Calculated properties

Calculations on half-Heusler TiPdSb with r2SCAN yield an absorptive part of the interband relative permittivity at 0.5 eV of 20, an absorptive part of the interband relative permittivity at 0.75 eV of 11, an absorptive part of the interband relative permittivity at 1 eV of 8.5, an absorptive part of the interband relative permittivity at 1.25 eV of 8.5, an absorptive part of the interband relative permittivity at 1.5 eV of 8.2 and an absorptive part of the interband relative permittivity at 2 eV of 14.
Calculations on Li<sub>3</sub>(NH<sub>3</sub>)<sub>12</sub>AsSe<sub>4</sub> in No. 217 with HSE06 yield a calculated energy band gap of 3.05 eV.
Calculations on Mn5Sn(PO4)6 in P1 with r2SCAN+U yield a net μ<sub>spin</sub> (SOC) of 5.00 μB per formula unit.
With r2SCAN, we obtain for La<sub>2</sub>RhAgGa in No. 11 a ρ × λ (worst axis) of 27.1 ×10⁻¹⁶ Ω m².
With r2SCAN+rVV10, we obtain for C<sub>7</sub>H<sub>4</sub>BrNO<sub>3</sub> in No. 14 a modulus of the bromine nuclear quadrupole coupling e²Qq/h of 611 MHz and a highest nuclear quadrupole resonance frequency of bromine of 307 MHz.
With r2SCAN, we obtain for Zn<sub>3</sub>WN<sub>4</sub> in No. 121 an EFG tensor eigenvalue V<sub>zz</sub> for W of 0.88 ×10²¹ V/m², an EFG asymmetry (W) of 0.00, an EFG tensor eigenvalue V<sub>zz</sub> for N of -1.29 ×10²¹ V/m², an EFG asymmetry (N) of 0.10, a modulus of the nitrogen nuclear quadrupole coupling e²Qq/h of 0.637 MHz and a highest nuclear quadrupole resonance frequency of nitrogen of 0.494 MHz.
Calculations on Cs<sub>4</sub>WF<sub>10</sub> in No. 79 with r2SCAN yield a conduction-band density-of-states effective mass of 24 mₑ, an effective DOS N<sub>c</sub> (T = 300 K) of 2.9e+21 cm⁻³, a gap to the next-higher conduction band of 2.31 eV, a hole density-of-states effective mass of 29 mₑ, an effective density of states in the valence band at 300 K of 4e+21 cm⁻³ and an energy offset between the first and second valence bands of 0.00 eV.
Calculations on MnNiRhGe in No. 119 with r2SCAN yield a number of electrons in occupied 4s states per Ge atom of 1.4, a band center ε_4s − E<sub>F</sub> of occupied Ge states of -10.08 eV, a number of electrons in occupied 4p states per Ge atom of 3.1 and a band center ε_4p − E<sub>F</sub> of occupied Ge states of -4.69 eV.
With r2SCAN, we obtain for Cu<sub>2</sub>BeGeSe<sub>4</sub> in No. 121 a bulk-to-shear modulus ratio of 2.05, a v<sub>l</sub> of 4.69 km/s, a shear sound velocity of 2.55 km/s, an average speed of sound of 2.85 km/s, a Debye temperature θ<sub>D</sub> of 311 K and a κ<sub>min</sub> of 0.73 W/m-K.
Calculations on Ra2YRuO6 in Fm-3m with r2SCAN yield an effective mass of electrons of 0.92 mₑ.
Calculations on FeNi<sub>4</sub>Pt<sub>4</sub> in No. 139 with r2SCAN yield a modulus of rigidity (G) of 103 GPa, a tensile modulus of 268 GPa, a negative ratio of transverse to axial strain of 0.31, a crystal density of 15.2 g cm⁻³, a bulk modulus under hydrostatic loading of 234 GPa and an A<sub>U</sub> of 0.49.
With r2SCAN, we obtain for Fe<sub>3</sub>GaGe<sub>2</sub> in No. 191 a mean Bader charge on iron atoms of 0.07 e, a mean Bader charge on gallium atoms of 0.14 e and a mean Bader charge on germanium atoms of -0.17 e.